Computed values

Formula, Symmetry, Theory, Bulk modulus B [GPa]
Li2AgAsS4, I-42m, PBEsol, 42
VCr3Pt12, Im-3m, r2SCAN, 242
CuHg2GaTeS3, Cm, SevenNet-0 (machine-learned potential), 50
HfZrTi2S4Se4, C2/m, HSE06+D3(BJ), 47